Simulation summary

AgMnTe4 (space group C2/m) by r²SCAN+rVV10 -> μ_0M_s 0.27 T, degree of spin polarisation at the Fermi energy 28 %
cubic VBaO$_{3}$ by r2SCAN -> μ_0M_s 0.19 T, degree of spin polarisation at the Fermi energy 100 %